First-principles data

Ru(0001) (clean surface), thiophene adsorbed, 1.01 nm² cell, gas at 10 Pa
functional: transition-state theory on r²SCAN+rVV10
log10 of the equilibrium site occupancy (fraction of sites) by the intact molecule at 250 °C, neglecting reactions: 0.0

a-Hf2Si2O5N2, reaction Si-N + H2O → Si-OH + H-N of one molecule with one Si-N bond, at one 1.7 Å bond picked as typical, with the attacked Si bonded to 2 O and 2 N, and the leaving N to 3 Si at angles of 122° and 123° to the bond
functional: r²SCAN+rVV10
remark: this method missed its lab check on reaction energies; a learned potential made the glass; other bonds change too; the search is unsure in glasses with a metal; the attacked bond doesn't fully break
ΔG_r (T = 25 °C, p_i = 1 bar for every gas): 0.85 eV
ΔG_r (T = 400 °C, p_i = 1 bar for every gas): 1.48 eV
ΔG_r (T = 900 °C, p_i = 1 bar for every gas): 2.28 eV

gaseous WO2, name: tungsten dioxide
functional: binary-encounter-Bethe (BEB) theory on Hartree-Fock orbitals with an ωB97M-V threshold
remark: not checked against measurements; Hartree-Fock's electronic state may differ from DFT's; spin-contaminated
Maxwellian EII rate coefficient at kT_e = 2 eV: 2.7e-16 m³/s
Maxwellian EII rate coefficient at kT_e = 3 eV: 1.8e-15 m³/s
Maxwellian EII rate coefficient at kT_e = 5 eV: 1e-14 m³/s
Maxwellian EII rate coefficient at kT_e = 10 eV: 5e-14 m³/s

wurtzite ZnO (space group P63mc), Si on Zn's site, charge +2, C3v symmetry
functional: RPBE at r²SCAN's lattice
mean separation of the defect's silicon atom from 4 neighbouring oxygen atoms: 1.668 Å

baddeleyite-type HfO2, carbon substituting for hafnium, charge -4, C relaxed off the site, like an interstitial beside a vacancy
functional: r2SCAN
off-center displacement of C: 2.28 Å

gaseous IrOF2, name: difluorooxoiridium
functional: ωB97M-V without VV10//ωB97X-D3(BJ)
remark: not checked against measurements
static isotropic electronic polarizability α_iso: 5.78 Å3

amorphous Al2O3 with 7.2 OH per nm², Cl atom (in Cl2P; bonded to P; one of 2 alike) of reacted PCl3 (split into Cl2P (on O) and HCl (with H from the slab, with no bond to the surface)), coverage 0.90 per nm²
functional: HSE06 ΔSCF on r²SCAN+rVV10 geometries
remark: not checked against measurements; one small patch, and a learned potential made the glass; the surface is metastable, as it has a lower form; other products may be lower
E_B(Cl 2p3/2) − E_B(Cl 2p3/2, Cl bonded to P in PCl3 gas): -2.02 eV

Ir(111) slab with a single F-for-Ir substitution at 2.2 Å depth
functional: rev-vdW-DF2
vertical offset of F above the highest atoms of the clean substrate: -2.72 Å
off-center displacement of F: 0.54 Å
nearest-neighbor F–Ir distance: 2.36 Å
Bader charge on F: -0.63 e
maximum host-atom displacement: 0.10 Å

Cl_O defect in amorphous InGaZnO4, at an O site originally bonded to Ga at 1.83 Å, Ga at 1.85 Å, Zn at 1.96 Å, Fermi level at the conduction band minimum, against ½Cl2 and ½O2
functional: HSE06 (relaxed in HSE06)
remark: a learned potential made the glass; not checked against measurements; one site in one model; the ion has left its site, so it's more like an interstitial near a neutral vacancy
E_f (q = -1): 3.45 eV

tetragonal PbTiO3 (space group P4mm), Zr on Pb's site
functional: HSE06
remark: a further charge may be stable
most positive thermodynamically stable charge state: 2 e
minimum stable charge state: 0.00 e

AsIn, zirconium substituting for indium, charge +1, no free-carrier scattering, 1e20 defects/cm³
functional: r²SCAN + T-matrix and Boltzmann transport
remark: this method missed its lab check on dopants that give free carriers; the defect's scattering is probably a little low; the host's gap nearly or wholly closes in this functional
κ_L (300 K, defect IFC perturbation only): 15.7 W/m·K

clean (10-10)-oriented AlN surface, surface Al atom (bonded to 3 N, and to O of the adsorbate; 0.1 Å above the adsorbate-free surface's top heavy atom) beside reacted EtOH (split into C2H5O (on Al) and H (on N)), coverage 1.08 per nm²
functional: r²SCAN ΔSCF on r²SCAN+rVV10 geometries
remark: its lab check passed, but had no case like this; its calibration, in a metal, may not carry over; other products may be lower
Al 2p3/2 binding energy (referenced to the vacuum level of the adsorbate-free surface, calibrated to one measured line): 77.91 eV

CH3CH(CH2)CH3 adsorbed on Al/Ni-terminated NiAl(110)
functional: rev-vdW-DF2
total net Bader charge summed over the adsorbate atoms: -0.66 e
Δφ on adsorption at 0.94 nm² per adsorbate: -0.41 eV
highest adsorbate normal-mode frequency (harmonic approximation): 3000 1/cm

rs-AlN with 50 cation% Er, stress-free, one quasi-random Al24Er24N48 cell
functional: HSE06 on r²SCAN+rVV10 geometries
remark: not checked against measurements; 4f levels left out
E_VBM − E_VBM(wurtzite), aligned at the anions: 0.65 eV
conduction band minimum relative to that of the wurtzite phase, anion-aligned: -0.59 eV

Ag in place of one Rh atom 2.2 Å below the Rh(111) surface
functional: BEEF-vdW on rescaled rev-vdW-DF2 geometries
remark: the same calculation in rev-vdW-DF2 missed its lab check on pure metals
E_f(Ag_Rh) with respect to solid Ag and Rh: 1.11 eV
energy of segregation from the corresponding site 4.3 Å deep to this site (negative if favorable): -0.09 eV

BiO4Re (space group Cmcm), r2SCAN structure, axes a < c < b
functional: HSE06 + Boltzmann transport with a constant mean free path
remark: not checked against measurements
transverse orbital magnetoresistance Δρ/ρ at Bλ = 100 T nm (averaged over three axes): 0.68 %
transverse orbital magnetoresistance Δρ/ρ at Bλ = 1000 T nm (averaged over three axes): 26 %
relative resistivity change from orbital motion in a longitudinal magnetic field, averaged over three axes at Bℓ = 100 T nm: 0.66 %
relative resistivity change from orbital motion in a longitudinal magnetic field, averaged over three axes at Bℓ = 1000 T nm: 11 %

otherwise H-terminated Ge(001)-(2×1), reaction SiH2Cl* + H* → SiH2* + HCl(g) (elimination from an adsorbed fragment; the group's Cl leaves with the other site's H) at neighbouring atoms of two dimers in one row (Ge-SiH2Cl and Ge-H), 2.56 nm² cell
functional: transition-state theory on HSE06-D3(BJ)//r²SCAN+rVV10 with a ωB97M-V cluster correction
remark: not checked against measurements; the products lie above the transition state
log10 k (s⁻¹) for barrier crossing from the initial state of the path, 300 °C: -11.7
log10 k (s⁻¹) for barrier crossing from the initial state of the path, 400 °C: -7.9
log10 k (s⁻¹) for barrier crossing from the initial state of the path, 500 °C: -5.2

a-InGaZnO (In:Ga:Zn = 2:2:1), O atom (neighbours Zn at 1.91 Å (which has 4 O), Zn at 1.98 Å (3 O), In at 2.11 Å (6 O)), defect-free, quenched sample 3
functional: r2SCAN
remark: not checked against measurements; a learned potential made the glass
initial-state ΔBE(O 1s) vs. the O mean in the defect-free film: -0.62 eV

Ru_5/TaC(100) (clean surface), unreacted with the surface
functional: r²SCAN+rVV10
remark: this method missed its lab check
energy of the heaped or upright form less the flat-lying form: -0.25 eV

amorphous SiO2 between W(110) electrodes with 1.8 more O per nm², model's 2 W atoms bonded to ten W in the electrode in a stack
functional: PBEsol on r²SCAN geometries
remark: atoms' shifts narrowly missed their lab check; one small model of the interface; the stack has a lower, rebuilt form
initial-state ⟨ΔE_B⟩ of W 4f referenced to the mean line inside the electrode: -0.18 eV
minimum W 4f initial-state CLS with respect to the average line position in the electrode interior: -0.25 eV
upper end of the range of initial-state W 4f XPS shifts relative to the mean line within the electrode: -0.12 eV

aqueous cleavage of the Si-C bond of Si(OH)3-C≡CH (a cluster model of a low-k film, as made or after a plasma) by OH⁻, 3 further explicit waters, etchant at 1 mol/L, associative path
functional: r²SCAN-D4/SMD//B3LYP-D4
remark: this method missed its lab check; the change with temperature is unreliable
log10 of the per-bond transition state theory rate in s⁻¹ at 80 °C in 1 M etchant: 3.6

polar orthorhombic Hf0.5Zr0.5O2 (space group 29) with cation-site B at 6.25% and compensating O vacancies on 1.56% of the O sublattice, stress-free, one quasi-random Hf15Zr15B2O63 cell, lowest unconstrained path found for polarization reversal in 32 formula units
functional: HSE06 on r²SCAN+rVV10 geometries
remark: not checked against measurements
ferroelectric switching barrier: 65.9 meV per formula unit

AlAs, palladium substituting for aluminum
functional: r2SCAN
remark: this charge state isn't settled
nearest-neighbor Pd-As distance (charge state +1): 2.43 Å
displacement of Pd from the lattice site in charge state +1: 0.21 Å
nearest-neighbor Pd-As distance (charge state 0): 2.46 Å
displacement of Pd from the lattice site in charge state 0: 0.11 Å
nearest-neighbor Pd-As distance (charge state -1): 2.45 Å
displacement of Pd from the lattice site in charge state -1: 0.17 Å

InP, germanium substituting for indium, charge +1
functional: r²SCAN + T-matrix
remark: not checked against measurements; the defect's scattering is probably a little low; a weak resonance can come from the cell's size
ν_res for phonon scattering: 3.0 THz

amorphous In-Zn mixed oxide with a molar In-to-Zn ratio of 1:1, Zn atom (bonded to 4 O at 1.91 to 2.06 Å), defect-free, quenched sample 3
functional: r²SCAN with semicore states
remark: such values missed their lab check; a learned potential made the glass
⁶⁷Zn quadrupole coupling C_Q (eQV_zz/h): -17.8 MHz

zircon (O4SiZr), yttrium substituting for silicon
functional: r²SCAN with HSE06 band edges + a polaron self-interaction correction
remark: this method missed its lab check on levels
ZPL of the conduction-band-to-defect transition (initial charge state 0): 4.51 eV
reorganization energy for electron capture by the q = 0 defect: 1.52 eV
avg. phonon energy (e⁻ capture at q = 0): 80 meV
classical electron capture barrier ΔE_b (initial charge 0): 1.47 eV
photoluminescence linewidth at 300 K for recombination of a conduction-band electron with the defect in charge state 0: 0.86 eV

cyclo[CCCHCHCH] adsorbed on Al/Ir-terminated IrAl(110)
functional: rev-vdW-DF2
total net Bader charge summed over the adsorbate atoms: -1.35 e
Δφ on adsorption at 1.02 nm² per adsorbate: -0.25 eV
highest adsorbate normal-mode frequency (harmonic approximation): 3134 1/cm

decomposition of adsorbed Al(CH3CH(CH2)CH3)Cl to adsorbed AlCl and CH3CH(CH2)CH3 on the Al/Rh termination of RhAl(110)
functional: rev-vdW-DF2
remark: this method puts whole depositions too far uphill
energy of reaction with all species adsorbed separately: 0.03 eV

clean (100)-oriented MgO surface, surface Mg atom (bonded to 5 O, and to F of the adsorbate; 0.1 Å above the adsorbate-free surface's top heavy atom; one of 4 alike) beside intact adsorbed WF6, coverage 0.71 per nm²
functional: HSE06 ΔSCF on r²SCAN+rVV10 geometries
remark: its lab check passed, but had no case like this; its calibration, in a metal, may not carry over; a bond of the surface opens
Mg 2p3/2 binding energy (referenced to the vacuum level of the adsorbate-free surface, calibrated to one measured line): 54.02 eV

Ta(NMe2)5 adsorbed on hydroxylated bixbyite Y2O3(111), with 3.1 bridging OH per nm², coverage 0.52 per nm², intact
functional: r²SCAN+rVV10
q_ads (Bader, net): -0.12 e
shift in the local vacuum level above the surface upon adsorption: 0.13 eV

La2Al2I (space group P63/mmc), r2SCAN structure
functional: LAK
remark: without dispersion, so weakly bound layers or chains may lie too far apart
ballistic conductance per unit area across the (0001) plane: 0.0891 ×10¹⁵ S/m²
ballistic conductance per unit area across the (10-10) plane: 0.298 ×10¹⁵ S/m²
ballistic conductance per unit area across the (11-20) plane: 0.305 ×10¹⁵ S/m²
ballistic conductance per unit area across the (10-11) plane: 0.292 ×10¹⁵ S/m²

am-SiO2 with a surface concentration of 4.1 Si-CH3 moieties per nm², F atom (in a molecule with no bond to the surface; bonded to C; one of 3 alike) of intact adsorbed CF3COOH, coverage 0.69 per nm²
functional: r²SCAN on r²SCAN+rVV10 geometries
remark: one small patch, and a learned potential made the glass
ground-state Bader charge of F: -0.67 e
Bader charge on F in the core-hole state, including the charge of the hole: 0.07 e
extra electrons in the adsorbate's Bader volumes with the core hole relative to the ground state (overestimate of charge transfer): 0.06